First-principles data

crystal & system & theory & remark & log₁₀ of the net reaction rate per surface site (s⁻¹) at 250 °C, side reactions ignored & log₁₀ of the net reaction rate per surface site (s⁻¹) at 400 °C, side reactions ignored & log₁₀ of the net reaction rate per surface site (s⁻¹) at 550 °C, side reactions ignored \\
\hline
amorphous SiO2 with 4.1 OH per nm² & reaction [C7H17NO2Si]H* + MoO2Cl2 → [C7H17NO2Si]MoO2Cl* + HCl at a full inhibitor layer of (3-aminopropyl)triethoxysilane (bound by APTES + H* → SiC7H18NO2* + C2H6O; 1.4 per nm²), less one molecule per cell,, 1.45 nm² cell, gas at 10 Pa & transition-state theory on optB88-vdW//r2SCAN+rVV10 & not checked against measurements; one patch of a glass that a learned potential made; the slab has a lower form; with estimated vibrations & -0.6 & -0.5 & -0.4 \\